NbCoSi (112) (Pnma), ISPIN = 1 by DFT-r2SCAN -> work function 4.55 eV
MgZr8 (150) (Cmcm) by DFT-PBEsol -> work function 3.43 eV
Sc2SiSe (010) (Cmcm) by r²SCAN+rVV10 -> work function 3.54 eV
CuCrTeO6 (110) (P42nm) by r²SCAN+U -> work function 6.77 eV
ScMn2 (Cmcm), (112) surface by DFT-r2SCAN -> work function 3.59 eV
Hf2NiAl3 (11-23) (R-3m), ISPIN = 1 by DFT-r2SCAN -> work function 4.10 eV
Cs3K (P63/mmc), (10-13) surface by r²SCAN+rVV10 -> work function 2.12 eV
Ti3Ni4Zn (01-18) (R-3m), ISPIN = 1 by DFT-r2SCAN -> work function 4.17 eV
NbMoN2 (101) (Pmmn) by DFT-r2SCAN -> work function 3.97 eV
HfBe2 (10-12) (P6/mmm) by DFT-r2SCAN -> work function 3.94 eV
TiFe5 (100) (Cmmm) by DFT-r2SCAN -> work function 4.66 eV
Zr3Co (P-3m1), (01-11) surface by DFT-r2SCAN -> work function 3.61 eV
Y2MgO (10-17) (R-3m) by DFT-r2SCAN -> work function 3.06 eV
ZrCu2Al5 (116) (I4/mmm) by DFT-r2SCAN -> work function 4.20 eV
Cu13Ge2 (001) (P-1) by DFT-r2SCAN -> work function 4.49 eV
NbNi12Ga3 (P4/mmm), (112) surface by DFT-r2SCAN -> work function 4.59 eV
Ag4Sn3Se8 (10-11) (R-3m) by r²SCAN+rVV10 -> work function 4.86 eV
ThMn2Si2 (001) (I4/mmm) by DFT-r2SCAN -> work function 2.76 eV
Ba4BiS2 (Cmcm), (010) surface by r²SCAN+rVV10 -> work function 2.26 eV
Li2Mg2Ag5 (P-1), (011) surface by DFT-r2SCAN -> work function 3.32 eV
AgPSe (100) (Pnma) by DFT-r2SCAN -> work function 4.55 eV
Nb2Se (001) (C2/m) by DFT-PBEsol -> work function 3.64 eV
CaAg2Ga (101) (Pnma) by DFT-r2SCAN -> work function 2.93 eV
BaLaO (102) (P4/nmm) by r²SCAN+rVV10 -> work function 2.53 eV